DFT results

r²SCAN molecular dynamics predicts that the recoil ejection of F from the surface of F-modified H-Si(110) (originally one H on each top Si, 0.8 F/nm² in place of H) (kick along the outward normal to the F atom, which has 1 F-Si bond to the surface and is outermost, 1.25 nm² cell at 0 K, one trajectory after a recoil of 7.016 eV) has a normal kinetic energy of the F atom at 6.61 fs of 5.66 eV, a normal kinetic energy of the F atom at 14.26 fs of 3.89 eV, a normal kinetic energy of the F atom at 23.14 fs of 2.58 eV, a normal kinetic energy of the F atom at 33.64 fs of 1.71 eV, a normal kinetic energy of the F atom at 45.64 fs of 1.23 eV and a normal kinetic energy of the F atom at 60.64 fs of 0.95 eV.